{"compound": "Fe6Co2PdNi", "space_group": "P4mm, tetragonal", "method": "PBEsol", "crystal density [g/cm³]": 8.913, "average nearest-neighbor distance ⟨d_NN⟩ [Å]": 2.447, "unit-cell parameter a [Å]": 2.748, "c-axis lattice parameter [Å]": 15.25, "average distance from the Pd site to its 12 nearest neighbors [Å]": 2.680}
{"compound": "Pb2CoWO6", "space_group": "Fm-3m", "method": "r2SCAN", "crystal density [g/cm³]": 9.918, "average nearest-neighbor distance ⟨d_NN⟩ [Å]": 2.119, "unit-cell parameter a [Å]": 7.960, "average distance from the Pb site to its 12 nearest neighbors [Å]": 2.815}
{"compound": "Mn3Pt4In", "space_group": "I4/mmm, tetragonal", "method": "PBEsol", "remark": "not the ground state", "crystal density [g/cm³]": 14.64, "average nearest-neighbor distance ⟨d_NN⟩ [Å]": 2.697, "unit-cell parameter a [Å]": 4.059, "c-axis lattice parameter [Å]": 14.60, "average distance from the Pt site to its 12 nearest neighbors [Å]": 2.776}
{"compound": "LaCrO4", "space_group": "C2/c", "method": "r2SCAN", "crystal density [g/cm³]": 5.261, "average nearest-neighbor distance ⟨d_NN⟩ [Å]": 1.847, "unit-cell parameter a [Å]": 7.336, "lattice parameter b [Å]": 11.96, "c-axis lattice parameter [Å]": 5.187, "conventional unit cell angle β [°]": 135.0}
{"compound": "HfTaMo2Ge2", "space_group": "P4mm, tetragonal", "method": "r2SCAN", "crystal density [g/cm³]": 11.56, "average nearest-neighbor distance ⟨d_NN⟩ [Å]": 2.670, "unit-cell parameter a [Å]": 3.735, "c-axis lattice parameter [Å]": 7.172, "average distance from the Mo site to its 8 nearest neighbors [Å]": 2.674}
{"compound": "WCo2", "space_group": "C2/m, monoclinic", "method": "PBEsol", "crystal density [g/cm³]": 14.18, "average nearest-neighbor distance ⟨d_NN⟩ [Å]": 2.486, "unit-cell parameter a [Å]": 8.059, "lattice parameter b [Å]": 3.584, "c-axis lattice parameter [Å]": 5.124, "conventional unit cell angle β [°]": 107.3}
{"compound": "PdGa4", "space_group": "Ccce", "method": "PBEsol", "crystal density [g/cm³]": 7.405, "average nearest-neighbor distance ⟨d_NN⟩ [Å]": 2.574, "unit-cell parameter a [Å]": 5.498, "lattice parameter b [Å]": 11.68, "c-axis lattice parameter [Å]": 5.384, "average distance from the Ga site to its 2 nearest neighbors [Å]": 2.575}
{"compound": "perovskite TlMnF3", "method": "r2SCAN", "crystal density [g/cm³]": 6.941, "average nearest-neighbor distance ⟨d_NN⟩ [Å]": 2.290, "unit-cell parameter a [Å]": 4.230, "average distance from the F site to its 2 nearest neighbors [Å]": 2.115, "experiment": "density 6.79 g/cm³ (cubic perovskite), a = 4.25 Å (perovskite)"}
{"compound": "LiSbO2", "space_group": "P21/m", "method": "HSE06+D3", "crystal density [g/cm³]": 4.658, "average nearest-neighbor distance ⟨d_NN⟩ [Å]": 1.921, "unit-cell parameter a [Å]": 5.182, "lattice parameter b [Å]": 4.035, "c-axis lattice parameter [Å]": 5.936, "conventional unit cell angle β [°]": 112.6}
{"compound": "TiPt4Cu", "space_group": "F-43m, cubic", "method": "PBEsol", "crystal density [g/cm³]": 15.45, "average nearest-neighbor distance ⟨d_NN⟩ [Å]": 2.712, "unit-cell parameter a [Å]": 7.264, "average distance from the Pt site to its 6 nearest neighbors [Å]": 2.568}
{"compound": "Cs3Ag2I", "space_group": "P4/mmm, tetragonal", "method": "r2SCAN", "crystal density [g/cm³]": 4.455, "average nearest-neighbor distance ⟨d_NN⟩ [Å]": 3.894, "unit-cell parameter a [Å]": 4.523, "c-axis lattice parameter [Å]": 13.51, "average distance from the Ag site to its 14 nearest neighbors [Å]": 4.152}
{"compound": "CdPb2SnTe3S", "space_group": "Pm, monoclinic", "method": "r2SCAN", "crystal density [g/cm³]": 7.092, "average nearest-neighbor distance ⟨d_NN⟩ [Å]": 2.919, "unit-cell parameter a [Å]": 7.726, "lattice parameter b [Å]": 4.361, "c-axis lattice parameter [Å]": 7.906, "conventional unit cell angle β [°]": 111.2}
{"compound": "Mn5PtPdNi3", "space_group": "Amm2, orthorhombic", "method": "PBEsol", "crystal density [g/cm³]": 9.642, "average nearest-neighbor distance ⟨d_NN⟩ [Å]": 2.538, "unit-cell parameter a [Å]": 3.228, "lattice parameter b [Å]": 4.015, "c-axis lattice parameter [Å]": 20.00, "average distance from the Mn site to its 12 nearest neighbors [Å]": 2.660}
{"compound": "WTiS2Se2", "space_group": "P-6m2, hexagonal", "method": "r²SCAN+D3(BJ)", "crystal density [g/cm³]": 6.354, "average nearest-neighbor distance ⟨d_NN⟩ [Å]": 2.481, "unit-cell parameter a [Å]": 3.315, "c-axis lattice parameter [Å]": 12.46, "average distance from the Ti site to its 6 nearest neighbors [Å]": 2.430}
{"compound": "TiAgF6", "space_group": "Fm-3m", "method": "r2SCAN", "crystal density [g/cm³]": 3.348, "average nearest-neighbor distance ⟨d_NN⟩ [Å]": 1.912, "unit-cell parameter a [Å]": 8.118, "average distance from the Ti site to its 6 nearest neighbors [Å]": 1.873}
{"compound": "Lu2Zn3Si", "space_group": "Fmmm, orthorhombic", "method": "r2SCAN", "crystal density [g/cm³]": 8.737, "average nearest-neighbor distance ⟨d_NN⟩ [Å]": 2.630, "unit-cell parameter a [Å]": 6.975, "lattice parameter b [Å]": 8.502, "c-axis lattice parameter [Å]": 14.72, "average distance from the Lu site to its 14 nearest neighbors [Å]": 3.079}
{"compound": "Cu2CaSiS3Se", "space_group": "Cm, monoclinic", "method": "r2SCAN", "crystal density [g/cm³]": 3.776, "average nearest-neighbor distance ⟨d_NN⟩ [Å]": 2.263, "unit-cell parameter a [Å]": 8.136, "lattice parameter b [Å]": 8.599, "c-axis lattice parameter [Å]": 6.097, "conventional unit cell angle β [°]": 130.2}
{"compound": "Sr2ZrPdO6", "space_group": "Fm-3m", "method": "HSE06", "crystal density [g/cm³]": 6.037, "average nearest-neighbor distance ⟨d_NN⟩ [Å]": 2.146, "unit-cell parameter a [Å]": 8.020, "average distance from the Sr site to its 12 nearest neighbors [Å]": 2.836}
{"compound": "CaCoAuSi2", "space_group": "I-4m2, tetragonal", "method": "r2SCAN", "crystal density [g/cm³]": 6.901, "average nearest-neighbor distance ⟨d_NN⟩ [Å]": 2.559, "unit-cell parameter a [Å]": 4.113, "c-axis lattice parameter [Å]": 10.02, "average distance from the Au site to its 4 nearest neighbors [Å]": 2.439}
{"compound": "CaZr4N5", "space_group": "I4/m", "method": "r2SCAN", "crystal density [g/cm³]": 6.386, "average nearest-neighbor distance ⟨d_NN⟩ [Å]": 2.274, "unit-cell parameter a [Å]": 7.310, "c-axis lattice parameter [Å]": 4.623, "average distance from the Ca site to its 6 nearest neighbors [Å]": 2.358}
{"compound": "HfRhCuZn", "space_group": "I-4m2, tetragonal", "method": "r2SCAN", "crystal density [g/cm³]": 11.51, "average nearest-neighbor distance ⟨d_NN⟩ [Å]": 2.732, "unit-cell parameter a [Å]": 3.972, "c-axis lattice parameter [Å]": 7.506, "average distance from the Cu site to its 12 nearest neighbors [Å]": 2.758}
{"compound": "C6H28N6S6Ge2", "space_group": "P-1, triclinic", "method": "PBEsol", "crystal density [g/cm³]": 1.734, "average nearest-neighbor distance ⟨d_NN⟩ [Å]": 1.265, "unit-cell parameter a [Å]": 8.669, "lattice parameter b [Å]": 10.50, "c-axis lattice parameter [Å]": 11.97, "average distance from the Ge site to its 4 nearest neighbors [Å]": 2.233}
{"compound": "Dy2S2Te", "space_group": "I4/mmm, tetragonal", "method": "PBEsol", "crystal density [g/cm³]": 6.744, "average nearest-neighbor distance ⟨d_NN⟩ [Å]": 2.832, "unit-cell parameter a [Å]": 4.330, "c-axis lattice parameter [Å]": 13.57, "average distance from the Dy site to its 4 nearest neighbors [Å]": 2.642}
{"compound": "AsCl5", "space_group": "P63/mmc, hexagonal", "method": "HSE06+D3", "crystal density [g/cm³]": 2.301, "average nearest-neighbor distance ⟨d_NN⟩ [Å]": 2.165, "unit-cell parameter a [Å]": 7.351, "c-axis lattice parameter [Å]": 7.776, "average distance from the As site to its 5 nearest neighbors [Å]": 2.170}
{"compound": "CsHgSbCl6", "space_group": "P312, trigonal", "method": "HSE06", "crystal density [g/cm³]": 3.371, "average nearest-neighbor distance ⟨d_NN⟩ [Å]": 2.763, "unit-cell parameter a [Å]": 7.021, "c-axis lattice parameter [Å]": 7.707, "average distance from the Sb site to its 6 nearest neighbors [Å]": 2.664}
{"compound": "Fe14CoIn", "space_group": "Cmmm, orthorhombic", "method": "PBEsol", "crystal density [g/cm³]": 8.618, "average nearest-neighbor distance ⟨d_NN⟩ [Å]": 2.423, "unit-cell parameter a [Å]": 5.711, "lattice parameter b [Å]": 8.055, "c-axis lattice parameter [Å]": 8.004, "average distance from the In site to its 14 nearest neighbors [Å]": 2.656}
{"compound": "IrRu4Ag", "space_group": "P3m1, trigonal", "method": "r2SCAN", "crystal density [g/cm³]": 13.71, "average nearest-neighbor distance ⟨d_NN⟩ [Å]": 2.634, "unit-cell parameter a [Å]": 2.717, "c-axis lattice parameter [Å]": 13.34, "average distance from the Ru site to its 12 nearest neighbors [Å]": 2.689}
{"compound": "ordered PbS0.5Te0.5", "space_group": "Cm, monoclinic", "method": "HSE06", "crystal density [g/cm³]": 7.786, "average nearest-neighbor distance ⟨d_NN⟩ [Å]": 2.979, "unit-cell parameter a [Å]": 15.38, "lattice parameter b [Å]": 8.815, "c-axis lattice parameter [Å]": 7.647, "conventional unit cell angle β [°]": 109.1}
{"compound": "UFeGa5", "space_group": "I4/mmm, tetragonal", "method": "PBEsol", "crystal density [g/cm³]": 9.153, "average nearest-neighbor distance ⟨d_NN⟩ [Å]": 2.586, "unit-cell parameter a [Å]": 5.942, "c-axis lattice parameter [Å]": 13.21, "average distance from the Fe site to its 8 nearest neighbors [Å]": 2.452}
{"compound": "ScAgLi2", "space_group": "Fm-3m, cubic", "method": "PBEsol", "crystal density [g/cm³]": 4.130, "unit-cell parameter a [Å]": 6.448, "average distance from the Li site to its 8 nearest neighbors [Å]": 2.792}
{"compound": "Mn3P4", "space_group": "Immm, orthorhombic", "method": "PBEsol", "crystal density [g/cm³]": 5.530, "average nearest-neighbor distance ⟨d_NN⟩ [Å]": 2.362, "unit-cell parameter a [Å]": 2.729, "lattice parameter b [Å]": 3.623, "c-axis lattice parameter [Å]": 17.54, "mean radius of the first coordination shell around the phosphorus site [Å]": 2.371}
{"compound": "V5RhAl2", "space_group": "P-4m2, tetragonal", "method": "r2SCAN", "crystal density [g/cm³]": 6.315, "average nearest-neighbor distance ⟨d_NN⟩ [Å]": 2.428, "unit-cell parameter a [Å]": 4.737, "c-axis lattice parameter [Å]": 4.823, "average distance from the Al site to its 12 nearest neighbors [Å]": 2.664}